Calculated properties

[DFT-r2SCAN] TaV₂Sb (Ama2): elastic constant C11 = 376 GPa, elastic constant C12 = 94.3 GPa, elastic constant C13 = 91.4 GPa, elastic constant C22 = 271 GPa, elastic constant C23 = 154 GPa, elastic constant C33 = 275 GPa
[DFT-r2SCAN] Mg₂In₇ (P3̄1m): elastic constant C11 = 49.6 GPa, elastic constant C12 = 27.8 GPa, elastic constant C13 = 45.2 GPa, elastic constant C33 = 55.5 GPa, elastic constant C44 = 12.2 GPa, elastic constant C15 = 4.9 GPa
[DFT-r2SCAN] SrPd₂SbAs (I4/mmm): elastic constant C11 = 121 GPa, elastic constant C12 = 65.1 GPa, elastic constant C13 = 66.3 GPa, elastic constant C33 = 148 GPa, elastic constant C44 = 34.3 GPa, elastic constant C66 = 24.1 GPa
[DFT-r2SCAN] NaPd₃Ge₂ (Imma): elastic constant C44 = 27.9 GPa, elastic constant C55 = 54.4 GPa, elastic constant C66 = 48.1 GPa
[r2SCAN+rVV10] C₁₀H₁₄N₄O₄S (Fdd2): elastic constant C11 = 27.2 GPa, elastic constant C12 = 8.4 GPa, elastic constant C13 = 16.5 GPa, elastic constant C22 = 34.0 GPa, elastic constant C23 = 18.1 GPa, elastic constant C33 = 32.5 GPa
[DFT-r2SCAN] BaRu₂O₆ (Pbam): elastic constant C44 = 59.4 GPa, elastic constant C55 = 95.6 GPa, elastic constant C66 = 77.2 GPa
[DFT-r2SCAN] Hf₇SiO₁₆ (P1̄): elastic constant C44 = 62.8 GPa, elastic constant C55 = 91.8 GPa, elastic constant C66 = 120 GPa, elastic constant C14 = -11.6 GPa, elastic constant C15 = 8.8 GPa, elastic constant C16 = 23.2 GPa
[DFT-r2SCAN] SrIr2SiAs (I4mm): elastic constant C11 = 257 GPa, elastic constant C12 = 96.0 GPa, elastic constant C13 = 55.1 GPa, elastic constant C33 = 79.7 GPa, elastic constant C44 = 73.3 GPa, elastic constant C66 = 115 GPa